compound, case, method, remark, number of free carriers per dopant in the host's bands
2H-MoTe2 (P63/mmc) with a substitutional Tc_Mo density of 5.4×10²⁰ cm⁻³ (4.17% of the Mo sublattice), "bulk layered crystal, periodic array of neutral dopants, at the undoped r2SCAN+rVV10 lattice, site symmetry mm2, no spin-orbit coupling", TASK on r2SCAN+rVV10 geometries, "not checked against measurements; another form is close in energy, and other methods may prefer it; one dopant per cell can't show mixed charge states", 0.00
"cubic SiC (3C, F-43m) with 3.12% of the carbon atoms replaced by lead (1.5×10²¹ cm⁻³)", "periodic array of neutral dopants, at the undoped r2SCAN lattice, no spin-orbit coupling", TASK on r2SCAN geometries, not checked against measurements, 0.00
InAs (F-43m) with P on 3.12% of the As sites (5.6×10²⁰ cm⁻³), "periodic array of neutral dopants, at the undoped r2SCAN+rVV10 lattice, no spin-orbit coupling", LAK on r2SCAN geometries, not checked against measurements, 0.00
"3C-SiC:Cd (F-43m, 1.56% of Si sites, [Cd] = 7.6×10²⁰ cm⁻³)", "periodic array of neutral dopants, at the undoped r2SCAN lattice, no spin-orbit coupling", LAK on r2SCAN geometries, not checked against measurements; one dopant per cell can't show mixed charge states, 0.00
"Pb-doped InGaZnO4 (R3m, 6.25% of Zn sites, 7.7×10²⁰ cm⁻³)", "crystal with Ga and Zn in separate layers, periodic array of neutral dopants, at the undoped r2SCAN lattice, site symmetry m, no spin-orbit coupling", LAK on r2SCAN geometries, not checked against measurements; one dopant per cell can't show mixed charge states, 0.00
Zn2SnO4 (P4122) with Hf on 12.5% of the Sn sites (1.5×10²¹ cm⁻³), "periodic array of neutral dopants, at the undoped r2SCAN lattice, no spin-orbit coupling", TASK on r2SCAN geometries, not checked against measurements, 0.00
"β-Ga2O3:Ti (C2/m, [Ti] = 6.3×10²⁰ cm⁻³, on 1.67% of Ga sites)", "periodic array of neutral dopants, site beside 6 O, at the undoped r2SCAN lattice, no spin-orbit coupling", TASK on r2SCAN geometries, not checked against measurements; one dopant per cell can't show mixed charge states, 0.00
P6_3mc GaN with a substitutional Bi_N concentration of 6.1×10²⁰ cm⁻³ (1.39% of N sites), "periodic array of neutral dopants, at the undoped r2SCAN lattice, no spin-orbit coupling", r2SCAN meta-GGA, not checked against measurements, 0.00
P63mc 4H-SiC with 2.78% Cd occupancy of the C sublattice (1.3×10²¹ cm⁻³), "periodic array of neutral dopants, site beside 4 Si (hexagonal), at the undoped r2SCAN lattice, site symmetry 3m, no spin-orbit coupling", r2SCAN meta-GGA, "not checked against measurements; another form is close in energy, and other methods may prefer it; one dopant per cell can't show mixed charge states", 0.00
P6_3mc GaN with a substitutional Sb_N concentration of 6.1×10²⁰ cm⁻³ (1.39% of N sites), "periodic array of neutral dopants, at the undoped r2SCAN lattice, no spin-orbit coupling", LAK on r2SCAN geometries, not checked against measurements, 0.00
"Se-substituted SnO2 (P42/mnm, Sn-site dopant fraction x = 4.17%, N_Se = 1.1×10²¹ cm⁻³)", "periodic array of neutral dopants, at the undoped r2SCAN lattice, no spin-orbit coupling", HSE06 on r2SCAN geometries, not checked against measurements; one dopant per cell can't show mixed charge states, 0.00
oxygen-doped GaAlAs2 (P-4m2) with [O_As] = 1.4×10²¹ cm⁻³ (6.25% of that sublattice), "ordered alloy, periodic array of neutral dopants, at the undoped r2SCAN lattice, site symmetry mm2, no spin-orbit coupling", HSE06 on r2SCAN geometries, "not checked against measurements; another form is close in energy, and other methods may prefer it; one dopant per cell can't show mixed charge states", 0.00
"Pb-doped InP (F-43m, 3.1×10²⁰ cm⁻³, 1.56% of In sites substituted)", "neutral dopants in a periodic supercell, lattice constants fixed at the undoped r2SCAN+rVV10 values, without SOC", TASK on r2SCAN geometries, not checked against measurements; one dopant per cell can't show mixed charge states, 0.00
"Si3Ge:N (P-4m2, [N] = 1.9×10²⁰ cm⁻³, 1.56% of Ge sites)", "ordered alloy, periodic array of neutral dopants, at the undoped r2SCAN lattice, site symmetry m, no spin-orbit coupling", r2SCAN meta-GGA, "not checked against measurements; another form is close in energy, and other methods may prefer it; one dopant per cell can't show mixed charge states", 0.00
2H-WSe2 (P63/mmc) with a substitutional Te_Se density of 3.2×10²⁰ cm⁻³ (1% of the Se sublattice), "bulk layered crystal, periodic array of neutral dopants, at the undoped r2SCAN+rVV10 lattice, no spin-orbit coupling", LAK on r2SCAN+rVV10 geometries, not checked against measurements, 0.00
"ZnO:Mn (P63mc, [Mn] = 1.2×10²¹ cm⁻³, 2.78% of Zn sites)", "periodic array of neutral dopants, at the undoped r2SCAN lattice, no spin-orbit coupling", LAK on r2SCAN geometries, not checked against measurements; one dopant per cell can't show mixed charge states, 0.00